| Compound | Case | Theory | Remark | Result |
|---|---|---|---|---|
| random diamond-cubic Si0.5Ge0.5 alloy | - | DFT (r2SCAN) | - | a-axis length 5.553 Å; average Ge-Ge nearest-neighbor distance 2.446 Å; ⟨d(Ge-Si)⟩ 2.403 Å; average Si-Si nearest-neighbor distance 2.367 Å |
| Ag substituting for one Si atom at a depth of 3.0 Å in Co/Si-terminated CoSi(100) | - | rev-vdW-DF2 | this method missed its lab check on pure metals; the clean slab may be magnetic | Ag_Si defect formation energy with chemical potentials from solid Ag and solid Si 3.01 eV |
| Si(100)-(2×1), with one F on each dimer atom | Zr atom (in Cl3Zr; bonded to 3 Cl, and to 3 F of the surface) of reacted ZrCl4 (split into Cl3FZr (with F from the slab, on F) and Cl (on Si)), coverage 0.85 per nm² | r²SCAN ΔSCF on r²SCAN+rVV10 geometries | not checked against measurements; other products may be lower; less sure, as electrons probably drifted into a level that the hole pulls down; less sure for a transition metal in a compound | Zr 3d5/2 core-level shift with respect to Zr bound to 4 Cl atoms in gaseous ZrCl4 -0.89 eV; final-state relaxation contribution to the Zr 3d5/2 chemical shift from zirconium bonded to 4 chlorine atoms in the free ZrCl4 molecule -1.05 eV |
| neutral Si atom interacting with a neutral Xe atom in vacuum | zero of energy at infinitely separated atoms, lowest electronic state obtained | scalar-relativistic LDA | not checked against measurements | interaction potential at an internuclear distance of 0.6 Å 832.0 eV; interaction potential at an internuclear distance of 0.7 Å 507.6 eV; interaction potential at an internuclear distance of 0.8 Å 317.7 eV; interaction potential at an internuclear distance of 0.9 Å 208.5 eV; interaction potential at an internuclear distance of 1 Å 142.5 eV; interaction potential at an internuclear distance of 1.1 Å 99.92 eV |
| gaseous Hf(OMe)4 | name: tetramethoxohafnium | binary-encounter-Bethe (BEB) theory on Hartree-Fock orbitals with an ωB97M-V threshold | not checked against measurements; Hartree-Fock's electronic state may differ from DFT's | Maxwellian electron-impact ionization rate coefficient at Te = 2 eV 4.4e-16 m³/s; Maxwellian electron-impact ionization rate coefficient at Te = 3 eV 3.6e-15 m³/s; Maxwellian electron-impact ionization rate coefficient at Te = 5 eV 2.4e-14 m³/s; Maxwellian electron-impact ionization rate coefficient at Te = 10 eV 1.3e-13 m³/s |
| gas-phase dissociation P(vinyl)⁺ (rearranged) → P⁺ + C2H3 | - | ωB97M-V//ωB97X-D3(BJ) | not checked against measurements | dissociation energy at 0 K 5.30 eV |
| hydrogenated amorphous SiCN with 39 atomic percent hydrogen (simulated as Si36N22C28H54) | reaction Si-H + CH3OH → Si-OCH3 + H2 of one molecule with one Si-H bond, at one Si–H bond of length 1.5 Å chosen for a low saddle-point energy, with nearest neighbours 2 H, 1 N and 1 C for the attacked atom and 1 Si for the leaving atom | r²SCAN+rVV10 | not checked against measurements; the glass is a bond-switching model | initial-state energy (molecule next to the bond) referenced to the free gas and the bare glass -0.60 eV |
| otherwise H-covered GaN(0001) | reaction GaCH3(g) + NH2* → NH(GaH(CH3))* (insertion in a surface bond) at a surface Ga atom, H on three top atoms in four, a neighbouring Ga bears H, 1.05 nm² cell | rev-vdW-DF2//r²SCAN+rVV10 | not checked against measurements; a higher saddle may lie on the way; the surface rearranged as it relaxed | ΔE‡ (from the adsorbed state) 2.33 eV; ETS − E(separated reactants) -0.29 eV; reverse barrier height Eb,rev 1.43 eV |
| gaseous BF3(NH3) | name: amminetrifluoroboron | ωB97X-D3(BJ) | - | Hirshfeld charge of the boron atom 0.24 e; Hirshfeld charge on each F atom -0.22 e; Hirshfeld charge on the NH3 ligand 0.42 e |
| gas-phase dissociation Zn(allyl)Cl → ZnCl + allyl | - | PBE0-D3(BJ)//ωB97X-D3(BJ) | not checked against measurements | bond dissociation energy at 0 K 2.35 eV |
| bare TiN(100) | reaction C4H9S* → C4H8 + SH* at a full inhibitor layer of butanethiol (bound by BuSH → C4H9S* + ½ H2; 5.6 per nm²), 1.78 nm² cell | r²SCAN+rVV10 | - | H–S bond length of the newly formed bond in the product 1.36 Å |
| D88 Ti5Si3 | structure optimized with r2SCAN | hybrid DFT (HSE06) | - | a-axis ρ₀λ figure of merit in the constant-mean-free-path approximation 28.8 ×10⁻¹⁶ Ω m²; (ρ₀λ)_c, constant mean free path 17.5 ×10⁻¹⁶ Ω m²; resistivity-mean free path product ρλ in the constant-λ approximation (from the orientationally averaged conductivity) 23.7 ×10⁻¹⁶ Ω m² |
| SiO2 (amorphous, 4.1 surface OH per nm²) | intact adsorbed aniline, areal coverage of 0.69 per square nanometer | r²SCAN on r²SCAN+rVV10 geometries | one small patch, and a learned potential made the glass; the surface is metastable, as it has a lower form | adsorption-induced vacuum level shift ΔE_vac (relative to the surface without adsorbate) 0.00 eV |
| m-HfO2 | Hf self-interstitial (Hf_i), total magnetic moment 1 μB for q = +1 and 0 μB for q = 0, metastable configuration at q = 0 | DD-r²SCAN | the host also self-traps holes; such values missed their lab check | Eem^vert (h⁺ capture, initial q = 0) 4.68 eV; vertical photoionization energy for hole emission from charge state +1 6.15 eV |
| ionizing electron–Ru(C2H4)(CO)3 collision producing Ru(C2H4)(CO)2 + CO⁺ + 2e in the gas phase | - | ωB97M-V//ωB97X-D3(BJ) | not checked against measurements | thermochemical onset at 0 K 15.68 eV |
| 3L WSe2 (AbA-BcB-CaC) | stacking listed bottom to top, anions in uppercase, under an out-of-plane electric field D/ε0, positive pointing up, fixed atomic positions | rev-vdW-DF2 | not checked against measurements | αzz/ε_0 (out-of-plane electronic polarizability per area, from the slope of potential step vs. field) 17.01 Å |